Calculated properties

alpha-Al2O3 in R-3c, Hf on Al's site next to interstitial H, charge +1, spin 1/2, about C1 symmetry, nucleus: Hf with 1 H at 1.92 Å and 6 O at 1.99 to 2.11 Å, part of the defect, 1.92 Å from the atom with the most spin / DD-PBE0 on HSE06 geometries (remark: this charge is never the stable one) / atomic spin population (Voronoi partitioning) 0.074 electrons
ferroelectric orthorhombic hafnium oxide, Ti-H pair (Ti_Hf–H_i), charge -3, spin 1, about C1 symmetry, nucleus: Hf with 7 O at 2.04 to 2.28 Å, 3.51 Å from the atom with the most spin / r2SCAN on HSE06 geometries (remark: the electron may be partly the host's own) / atomic spin population (Voronoi partitioning) 0.003 electrons
HfZrO4 in Pc, Si on Hf's site next to W on Hf's site, polar orthorhombic phase, Hf and Zr in alternate (001) planes, charge 0, spin 1, about C1 symmetry, nucleus: W with 7 O at 1.97 to 2.37 Å, part of the defect and with the most spin / PBEsol on HSE06 geometries / atomic spin population (Voronoi partitioning) 1.339 electrons
hexagonal lanthanum oxide, Si-Sr pair (SiLa–SrLa), charge +1, spin 1/2, about C1 symmetry, nucleus: La with 7 O at 2.33 to 2.69 Å, 2.61 Å from the atom with the most spin / r2SCAN on HSE06 geometries (remark: a lower, rearranged state exists) / atomic spin population (Voronoi partitioning) 0.013 electrons
4H-silicon carbide, Cl-Ga pair (ClC–GaSi), 4H polytype, charge -1, spin 1/2, on the hexagonal site of C and the hexagonal site of Si, about C1 symmetry, nucleus: Si with 4 C at 1.89 Å and 1 Si at 2.63 Å, 2.63 Å from the atom with the most spin / DD-PBE0 on HSE06 geometries / atomic spin population (Voronoi partitioning) 0.059 electrons
zinc-blende Si0.5Ge0.5 in F-43m, Mn interstitial (Mn_i), an ordered alloy, charge +1, spin 2, about C3v symmetry, nucleus: Ge with 4 Si at 2.39 to 2.40 Å, 4.9 Å from the atom with the most spin, mean of 3 alike / r2SCAN on HSE06 geometries / atomic spin population (Voronoi partitioning) 0.018 electrons
wurtzite aluminum nitride, Zr-H pair (Zr_Al–H_i), charge -1, spin 1/2, about Cs symmetry, nucleus: Zr with 1 H at 1.85 Å and 5 N at 2.09 to 2.81 Å, part of the defect and with the most spin / PBEsol on HSE06 geometries / atomic spin population (Voronoi partitioning) 0.429 electrons
zinc-blende indium phosphide in F-43m, Au atom occupying an In lattice site (AuIn), charge +1, spin 3/2, about Td symmetry, nucleus: Au with 4 P at 2.45 to 2.46 Å, part of the defect and with the most spin / DD-PBE0 on HSE06 geometries (remark: the ground state is unsure) / atomic spin population (Voronoi partitioning) 0.436 electrons